At the PET-OMat-S (machine-learned potential) level, neutral interstitial N in ordered In<sub>0.2</sub>Al<sub>0.8</sub>N in R-3m, rhombohedral (40-atom cell, from the pure elements) shows a defect formation energy of 3.80 eV.
According to LDA, a neutral Cu interstitial in Mo2Se3Te in P3m1 (24-atom cell, from the pure elements) (remark: doubtful: it includes the strain energy of another functional's geometry) has a defect formation energy of 1.43 eV.
At the vdW-DF2 level, a neutral Se-site vacancy (site 1 of 2) in Sn<sub>2</sub>S<sub>2</sub>SeTe in P1, triclinic (24-atom cell, from the pure elements) (remark: doubtful: it includes the strain energy of another functional's geometry) shows a defect formation energy of 0.45 eV.
At the r2SCAN level, a neutral Th-site vacancy in ThTe<sub>2</sub>I<sub>2</sub> in C2/m, monoclinic (30-atom cell, from the pure elements) (remark: doubtful: it includes the strain energy of another functional's geometry) shows a defect formation energy of 6.89 eV.
At the r2SCAN level, a neutral Co-on-Ge antisite (next to 6 Co and 4 Ni) in Co2Ni2SiGe in Pm (24-atom cell, from the pure elements) (remark: doubtful: it includes the strain energy of another functional's geometry) shows a defect formation energy of 0.84 eV.
At the PBE level, neutral interstitial Cu in beta-Sn<sub>3</sub>N<sub>4</sub> (28-atom cell, N-rich) shows a defect formation energy of 1.22 eV.
At the MACE-MPA-0 (machine-learned potential) level, neutral antisite Nb on the Zr sublattice (site 2 of 2) in Zr<sub>3</sub>NbC<sub>4</sub> in R-3m, rhombohedral (32-atom cell, from the pure elements) shows a defect formation energy of 0.56 eV.
According to PET-OMat-S (machine-learned potential), a neutral W-site vacancy in WN in P3m1, trigonal (36-atom cell, N-rich) has a defect formation energy of 1.93 eV.
At the PET-OMat-S (machine-learned potential) level, a neutral As-site vacancy (site 2 of 5) in Al<sub>6</sub>As<sub>5</sub>Sb in P3m1, trigonal (36-atom cell, from the pure elements) shows a defect formation energy of 3.54 eV.
At the LDA level, a neutral Sc interstitial in YScTa2O8 in P2 (24-atom cell, from the pure elements) (remark: doubtful: it includes the strain energy of another functional's geometry) shows a defect formation energy of 1.71 eV.
According to PBEsol, a neutral Si-site vacancy (site 3 of 9) in ordered Ge<sub>0.25</sub>Si<sub>0.75</sub> in Pm, monoclinic (24-atom cell, Si-rich) has a defect formation energy of 2.71 eV.
According to LDA, a neutral As interstitial in Ga2AlAs3 in P3m1 (24-atom cell, from the pure elements) (remark: doubtful: it includes the strain energy of another functional's geometry) has a defect formation energy of 3.16 eV.
At the r2SCAN level, neutral interstitial Ag in NaLiAg<sub>2</sub>Cl<sub>4</sub> in Pmm2, orthorhombic (32-atom cell, from the pure elements) shows a defect formation energy of 2.44 eV.
According to PET-OMat-S+D3(BJ) (machine-learned potential), a neutral Cd-site vacancy (next to 3 Se and 1 Te) in ordered CdSe<sub>0.5</sub>Te<sub>0.5</sub> in R3m, rhombohedral (28-atom cell, from the pure elements) has a defect formation energy of 2.61 eV.
According to SevenNet-l3i5 (machine-learned potential), a neutral Ti-site vacancy (site 3 of 3) in ordered TiSi<sub>0.875</sub>Ge<sub>0.125</sub> in C2/m, monoclinic (32-atom cell, from the pure elements) (remark: doubtful: it relaxed to a cell whose proportions differ from the given one's by over 8%) has a defect formation energy of 0.38 eV.
According to PBE, a neutral Al-site vacancy (6-fold site) in delta-Al<sub>3</sub>Ni<sub>2</sub> (30-atom cell, Ni-rich) has a defect formation energy of 1.80 eV.
At the r2SCAN level, neutral interstitial Li in ordered Si<sub>0.5</sub>Ge<sub>0.5</sub> in Cm, monoclinic (under -2% of biaxial strain in the (11-20) plane ({110} on the underlying cubic axes), 32-atom cell, Ge-rich) (remark: doubtful: it includes the strain energy of another functional's geometry) shows a defect formation energy of 0.39 eV.
At the PBEsol level, a neutral Te-on-Se antisite in Pb2SeTe in R-3m (28-atom cell, from the pure elements) (remark: doubtful) shows a defect formation energy of 0.43 eV.
According to PBEsol, a neutral S-site vacancy (next to 4 Zn) in MgZn<sub>2</sub>S<sub>2</sub>Se in P3m1, trigonal (24-atom cell, from the pure elements) has a defect formation energy of 3.65 eV.
At the PET-OMat-S (machine-learned potential) level, a neutral C-site vacancy in Si<sub>7</sub>C in P-43m, cubic (32-atom cell, Si-rich) shows a defect formation energy of 3.20 eV.
At the PET-MAD-S 1.6+D3(BJ) (machine-learned potential) level, a neutral Te vacancy (6-fold site) in Sb4Se3Te3 in P-1 (30-atom cell, from the pure elements) shows a defect formation energy of 1.72 eV.
At the PBEsol level, neutral interstitial O in Hf<sub>2</sub>GeSiO<sub>8</sub> in I-4, tetragonal (24-atom cell, from the pure elements) shows a defect formation energy of 2.24 eV.
According to PBE+D3(BJ), a neutral Nb vacancy (site 1 of 3) in Nb2S3Se in P-6m2 (36-atom cell, from the pure elements) has a defect formation energy of 4.52 eV.
According to MACE-MPA-0 (machine-learned potential), neutral antisite Fe on the Li sublattice in Li<sub>2</sub>FeCl<sub>4</sub> in Cmmm, orthorhombic (28-atom cell, from the pure elements) has a defect formation energy of 3.69 eV.
At the PBEsol level, neutral interstitial H in Zr<sub>2</sub>PdNiSn<sub>2</sub> in R3m, rhombohedral (24-atom cell, from the pure elements) shows a defect formation energy of 0.47 eV.
According to SCAN, neutral antisite N on the C sublattice in Nb<sub>3</sub>CN<sub>2</sub> in P-6m2, hexagonal (24-atom cell, from the pure elements) (remark: doubtful: it includes the strain energy of another functional's geometry) has a defect formation energy of -2.17 eV.
According to PBEsol, a neutral C-site vacancy in TaMoCN in P-6m2, hexagonal (32-atom cell, from the pure elements) has a defect formation energy of 1.49 eV.
According to PBE, a neutral Ga vacancy (site 3 of 6) in Ga6PAs3Sb2 in Pmm2 (24-atom cell, from the pure elements) has a defect formation energy of 3.18 eV.
At the r2SCAN+rVV10 level, neutral antisite Si on the Pt sublattice in PtPdNi<sub>2</sub>Si<sub>4</sub> in Pm, monoclinic (32-atom cell, from the pure elements) (remark: doubtful: it includes the strain energy of another functional's geometry) shows a defect formation energy of 3.24 eV.
According to PBE, a neutral Cd-site vacancy (site 4 of 4) in BeCd<sub>4</sub>Zn<sub>3</sub>Te<sub>8</sub> in Pm, monoclinic (32-atom cell, from the pure elements) (remark: doubtful: it includes the strain energy of another functional's geometry) has a defect formation energy of 0.95 eV.
At the PBEsol level, a neutral F interstitial in Ba2CaWO6 in I4/m (30-atom cell, from the pure elements) shows a defect formation energy of -0.60 eV.
At the MACE-MPA-0 (machine-learned potential) level, a neutral Li interstitial in SiO2 in P1 (24-atom cell, Si-rich) shows a defect formation energy of -1.02 eV.